Computed values

| Compound | Space group | System | Theory | Remark | Result |
|---|---|---|---|---|---|
| TiS3 | Cmcm | holes | HSE06 + SOC | - | Seebeck coefficient S at T = 300 K and doping concentration 1e+18 cm⁻³ 464 μV K⁻¹; Seebeck coefficient S at T = 300 K and doping concentration 1e+19 cm⁻³ 270 μV K⁻¹; Seebeck coefficient S at T = 300 K and doping concentration 1e+20 cm⁻³ 106 μV K⁻¹; Seebeck coefficient S at T = 300 K and doping concentration 1e+21 cm⁻³ 56 μV K⁻¹ |
| Ca2Ge7O16 | P-4b2, tetragonal | valence-band holes | HSE06 + SOC | The holes are so heavy that they may hop rather than move in bands, which the calculation assumes | Seebeck coefficient S at T = 300 K and doping concentration 1e+18 cm⁻³ 752 μV K⁻¹; Seebeck coefficient S at T = 300 K and doping concentration 1e+19 cm⁻³ 554 μV K⁻¹; Seebeck coefficient S at T = 300 K and doping concentration 1e+20 cm⁻³ 356 μV K⁻¹; Seebeck coefficient S at T = 300 K and doping concentration 1e+21 cm⁻³ 166 μV K⁻¹ |
| Sn2P2S6 | R-3 | electrons | HSE06 + SOC | - | Seebeck coefficient S at T = 300 K and doping concentration 1e+18 cm⁻³ -635 μV K⁻¹; Seebeck coefficient S at T = 300 K and doping concentration 1e+19 cm⁻³ -436 μV K⁻¹; Seebeck coefficient S at T = 300 K and doping concentration 1e+20 cm⁻³ -239 μV K⁻¹; Seebeck coefficient S at T = 300 K and doping concentration 1e+21 cm⁻³ -64 μV K⁻¹ |
| BaIn | Cmcm, orthorhombic | electron carriers | HSE06 + SOC | - | Seebeck coefficient S at T = 300 K and doping concentration 1e+18 cm⁻³ 3 μV K⁻¹; Seebeck coefficient S at T = 300 K and doping concentration 1e+19 cm⁻³ 3 μV K⁻¹; Seebeck coefficient S at T = 300 K and doping concentration 1e+20 cm⁻³ 2 μV K⁻¹; Seebeck coefficient S at T = 300 K and doping concentration 1e+21 cm⁻³ -15 μV K⁻¹ |
| CuScTe2 | R3m, rhombohedral | valence-band holes | r²SCAN + SOC | The undoped crystal's own electrons and holes change the coefficient by 10 μV/K or more up to 10¹⁹ per cm³ at 300 K, up to 10²⁰ at 600 K and up to 10²⁰ at 900 K, and the second set's often at heavier doping and lower temperature too. Those values, of which some even have their sign reversed, hang on the overlap, and on giving electrons and holes the same relaxation time. r2SCAN can close a real gap. HSE06 gives these bands a gap of 0.40 eV | Seebeck coefficient S at T = 300 K and doping concentration 1e+18 cm⁻³ -14 μV K⁻¹; Seebeck coefficient S at T = 300 K and doping concentration 1e+19 cm⁻³ 21 μV K⁻¹; Seebeck coefficient S at T = 300 K and doping concentration 1e+20 cm⁻³ 62 μV K⁻¹ |
| Hg3BeS4 | I-42m | holes | HSE06 + SOC | - | Seebeck coefficient S at T = 300 K and doping concentration 1e+18 cm⁻³ 544 μV K⁻¹; Seebeck coefficient S at T = 300 K and doping concentration 1e+19 cm⁻³ 348 μV K⁻¹; Seebeck coefficient S at T = 300 K and doping concentration 1e+20 cm⁻³ 175 μV K⁻¹; Seebeck coefficient S at T = 300 K and doping concentration 1e+21 cm⁻³ 77 μV K⁻¹ |
| beta-magnesium silver antimonide | P4/nmm, tetragonal | electron carriers | HSE06 + SOC | - | Seebeck coefficient S at T = 300 K and doping concentration 1e+18 cm⁻³ 7 μV K⁻¹; Seebeck coefficient S at T = 300 K and doping concentration 1e+19 cm⁻³ 7 μV K⁻¹; Seebeck coefficient S at T = 300 K and doping concentration 1e+20 cm⁻³ 6 μV K⁻¹; Seebeck coefficient S at T = 300 K and doping concentration 1e+21 cm⁻³ -5 μV K⁻¹ |
| rock-salt yttrium antimonide | - | valence-band holes | r²SCAN + SOC | The undoped crystal's own electrons and holes change the coefficient by 10 μV/K or more up to 10²¹ per cm³ at 300 K, up to 10²¹ at 600 K and up to 10²¹ at 900 K, and the second set's often at heavier doping and lower temperature too. Those values, of which some even have their sign reversed, hang on the overlap, and on giving electrons and holes the same relaxation time. r2SCAN can close a real gap. HSE06 gives these bands no gap | Seebeck coefficient S at T = 300 K and doping concentration 1e+18 cm⁻³ -8 μV K⁻¹; Seebeck coefficient S at T = 300 K and doping concentration 1e+19 cm⁻³ -8 μV K⁻¹; Seebeck coefficient S at T = 300 K and doping concentration 1e+20 cm⁻³ -8 μV K⁻¹; Seebeck coefficient S at T = 300 K and doping concentration 1e+21 cm⁻³ 5 μV K⁻¹ |
| yttrium zirconate pyrochlore | - | valence-band holes | r²SCAN + SOC | - | Seebeck coefficient S at T = 300 K and doping concentration 1e+18 cm⁻³ 739 μV K⁻¹; Seebeck coefficient S at T = 300 K and doping concentration 1e+19 cm⁻³ 540 μV K⁻¹; Seebeck coefficient S at T = 300 K and doping concentration 1e+20 cm⁻³ 345 μV K⁻¹; Seebeck coefficient S at T = 300 K and doping concentration 1e+21 cm⁻³ 164 μV K⁻¹ |
| C10H10LiNO3 | C2, monoclinic | electron carriers | r²SCAN + SOC | - | Seebeck coefficient S at T = 300 K and doping concentration 1e+18 cm⁻³ -733 μV K⁻¹; Seebeck coefficient S at T = 300 K and doping concentration 1e+19 cm⁻³ -534 μV K⁻¹; Seebeck coefficient S at T = 300 K and doping concentration 1e+20 cm⁻³ -335 μV K⁻¹; Seebeck coefficient S at T = 300 K and doping concentration 1e+21 cm⁻³ -126 μV K⁻¹ |
| Ca3Si9B36C | R3m, rhombohedral | valence-band holes | HSE06 + SOC | - | Seebeck coefficient S at T = 300 K and doping concentration 1e+18 cm⁻³ 573 μV K⁻¹; Seebeck coefficient S at T = 300 K and doping concentration 1e+19 cm⁻³ 376 μV K⁻¹; Seebeck coefficient S at T = 300 K and doping concentration 1e+20 cm⁻³ 187 μV K⁻¹; Seebeck coefficient S at T = 300 K and doping concentration 1e+21 cm⁻³ 38 μV K⁻¹ |
| BaSe3 | P-421m | holes | r²SCAN + SOC | The undoped crystal's own electrons and holes change the coefficient by 10 μV/K or more up to 10¹⁸ per cm³ at 900 K, and the second set's often at heavier doping and lower temperature too. Those values hang on the gap, and on giving electrons and holes the same relaxation time. r2SCAN usually makes a gap too narrow. HSE06 gives these bands a gap of 1.85 eV | Seebeck coefficient S at T = 300 K and doping concentration 1e+18 cm⁻³ 586 μV K⁻¹; Seebeck coefficient S at T = 300 K and doping concentration 1e+19 cm⁻³ 393 μV K⁻¹; Seebeck coefficient S at T = 300 K and doping concentration 1e+20 cm⁻³ 235 μV K⁻¹; Seebeck coefficient S at T = 300 K and doping concentration 1e+21 cm⁻³ 137 μV K⁻¹ |
| zuktamrurite (iron diphosphide) | - | electron carriers | r²SCAN + SOC | The undoped crystal's own electrons and holes change the coefficient by 10 μV/K or more up to 10¹⁸ per cm³ at 600 K and up to 10²⁰ at 900 K, and the second set's often at heavier doping and lower temperature too. Those values hang on the gap, and on giving electrons and holes the same relaxation time. r2SCAN usually makes a gap too narrow. HSE06 gives these bands a gap of 1.54 eV | Seebeck coefficient S at T = 300 K and doping concentration 1e+18 cm⁻³ -594 μV K⁻¹; Seebeck coefficient S at T = 300 K and doping concentration 1e+19 cm⁻³ -396 μV K⁻¹; Seebeck coefficient S at T = 300 K and doping concentration 1e+20 cm⁻³ -207 μV K⁻¹; Seebeck coefficient S at T = 300 K and doping concentration 1e+21 cm⁻³ -68 μV K⁻¹ |
| NaZnAs | P4/nmm | electrons | r²SCAN + SOC | The undoped crystal's own electrons and holes change the coefficient by 10 μV/K or more up to 10¹⁸ per cm³ at 900 K, and the second set's often at heavier doping and lower temperature too. Those values hang on the gap, and on giving electrons and holes the same relaxation time. r2SCAN usually makes a gap too narrow | Seebeck coefficient S at T = 300 K and doping concentration 1e+18 cm⁻³ -413 μV K⁻¹; Seebeck coefficient S at T = 300 K and doping concentration 1e+19 cm⁻³ -224 μV K⁻¹; Seebeck coefficient S at T = 300 K and doping concentration 1e+20 cm⁻³ -72 μV K⁻¹ |
| CsTbS2 | P63/mmc | electrons | r²SCAN + SOC | - | Seebeck coefficient S at T = 300 K and doping concentration 1e+18 cm⁻³ -517 μV K⁻¹; Seebeck coefficient S at T = 300 K and doping concentration 1e+19 cm⁻³ -321 μV K⁻¹; Seebeck coefficient S at T = 300 K and doping concentration 1e+20 cm⁻³ -142 μV K⁻¹; Seebeck coefficient S at T = 300 K and doping concentration 1e+21 cm⁻³ -33 μV K⁻¹ |
| Sr2GeSe4 | Ama2, orthorhombic | electron carriers | HSE06 + SOC | - | Seebeck coefficient S at T = 300 K and doping concentration 1e+18 cm⁻³ -387 μV K⁻¹; Seebeck coefficient S at T = 300 K and doping concentration 1e+19 cm⁻³ -198 μV K⁻¹; Seebeck coefficient S at T = 300 K and doping concentration 1e+20 cm⁻³ -62 μV K⁻¹ |